DFT results

* monoclinic Pb3Sn2Se2S3 [C2/m]: GGA-PBEsol energy of mixing from Pb3Sn2S5 and Pb3Sn2Se5 in the C2/m structure 6.218 meV/atom